HISS gives Ti₂Fe₂Ir₂SnAl in P4̄m2 (uniaxial [110] strain of -2%) a calculated band gap of 0.0 eV.
DFT (LDA) gives BeCu2SnSe4 in Aem2 a calculated band gap of 0.0 eV.
GW (G₀W₀@r²SCAN) gives SbInO3 in Pnma (+1.2% shear strain between [010] and [001]) a calculated band gap of 2.9 eV.
DFT-r2SCAN gives Lu₂TaNbO₈ in P1̄ a calculated band gap of 4.0 eV.
r²SCAN+D3(BJ) predicts that Mo₂ReS₃Se₃ in Cm has a calculated band gap of 0.0 eV.
DFT (LDA) predicts that BePbHgSe3 in Cm has a calculated band gap of 1.0 eV.
DFT-HSE06 predicts that HgInAsSe in R3m (shear strain of +3.38% between the [11̄00] and [112̄0] directions) has a calculated band gap of 0.2 eV.
DFT-HSE06 predicts that V₈W in I4/mmm has a calculated band gap of 0.0 eV.
DFT-HSE06 gives BaZn2 in Imma a calculated band gap of 0.0 eV.
DFT-HSE06 gives Y₈C₂BiPb₃ in Amm2 (biaxially strained by +1.6% in the (001) plane) a calculated band gap of 0.0 eV.
DFT-r2SCAN predicts that L12 CrPd₃ has a calculated band gap of 0.0 eV.
DFT-r2SCAN gives Ru₂Ni₃ in Immm a calculated band gap of 0.0 eV.
HISS predicts that LaCoSi₂ in Cmcm has a calculated band gap of 0.0 eV.
DFT-HSE06 predicts that ZrVCu₂Si₄ in P4mm has a calculated band gap of 0.0 eV.
DFT-HSE06 gives Sc₄ZrZn₅ in P4/mmm a calculated band gap of 0.0 eV.
DFT-HSE06 gives BaSrZr₂As₄O₁₆ in C2/m (shear strain of +3.6% between the [010] and [001] directions) a calculated band gap of 5.5 eV.
DFT-PBEsol predicts that TiMnO₄ in P2₁/c (biaxially strained by +2% in the (001) plane) has a calculated band gap of 0.4 eV.
r²SCAN+SOC gives HfZr₆In in Amm2 (uniaxial [001] strain of +0.8%) a calculated band gap of 0.0 eV.
DFT-HSE06 predicts that Ti3Pd2PtIn3 in P-62m (+3.6% uniaxial strain along [0001]) has a calculated band gap of 0.0 eV.
DFT-HSE06 predicts that Ag2CuInS4 in Fmm2 has a calculated band gap of 0.0 eV.
DFT-HSE06 predicts that TiRhCu₂Ni₂ in Imm2 has a calculated band gap of 0.0 eV.
PBEsol+DMFT gives MnAl₂TiO₆ in R3 (biaxially strained by -0.5% in the (0001) plane) (remark: not the ground state) a calculated band gap of 3.6 eV.
GW (G₀W₀@r²SCAN) predicts that La₃Cu₃Bi₄ in I4̄3d has a calculated band gap of 0.6 eV.
DFT-HSE06 gives Ba₃ZnTaNbO₉ in P3m1 (lattice fixed to that of Sr₃ZnTaNbO₉) a calculated band gap of 4.8 eV.